| Compound | Space group | Theory | Computed least direct gap [eV] | Computed band gap with spin-orbit coupling [eV] |
|---|---|---|---|---|
| orthorhombic pentafluorophenylsilver (AgC6F5) | Cmcm | HSE06 | 4.52 | 3.98 |
| monoclinic Ga2O9Y4 | P21/c | HSE06 | 5.33 | 5.33 |